Simulation summary

Formula	Space group	Method	Remark	Result
Pb₂Al₂Ca	P3̄m1	DFT (PBE)	-	calculated Eg 0.0 eV
CdAg₂GeSe₄	I4̄2m	SevenNet-l3i5+D3(BJ) (machine-learned potential)	without LO-TO splitting	highest-frequency Γ mode without LO–TO splitting 260 cm^-1